{"compound": "(Mg, Hf)-codoped w-GaN with Mg on 8.33% and Hf on 8.33% of cation sites", "system": "(0001) film, in-plane biaxial strain +2%, a single quasi-random Ga₄₀Mg₄Hf₄N₄₈ configuration, best (lowest) unconstrained path found for reversing P in 48 f.u.", "method": "HSE06 on r2SCAN+rVV10 geometries", "calculated band gap (at the transition state) [eV]": 2.72}
{"compound": "antipolar orthorhombic (Pbca) Hf0.5Zr0.5O2 with Sr on 3.12% of the cation sites and compensating vacancies on 1.56% of the O sites", "system": "clamped to the polar phase's (111) plane at -3% biaxial strain, in its own lowest orientation, one quasi-random Zr16Hf15SrO63 cell", "method": "HSE06 on r2SCAN+rVV10 geometries", "remark": "not checked against measurements", "calculated band gap (counting any defect levels) [eV]": 5.63}
{"compound": "layered hexagonal (held flat) AlN with Mg on 8.33% of the cation sites and Zr on 8.33% of the cation sites", "system": "clamped to the wurtzite phase's (0001) plane at -3% biaxial strain, one quasi-random Al40Mg4Zr4N48 cell", "method": "HSE06 on r2SCAN+rVV10 geometries", "remark": "this method missed its lab check", "calculated band gap (counting any defect levels) [eV]": 2.97}
{"compound": "orthorhombic Ti₃Ba₄O₁₀", "space_group": "Fmm2", "method": "r2SCAN+rVV10", "remark": "this method missed its lab check", "calculated band gap [eV]": 2.62}